At the r²SCAN+rVV10, calibrated level, Sn(SO4)I2 (P4/nmm) shows a tin-119 chemical isomer shift of 1.05 mm/s.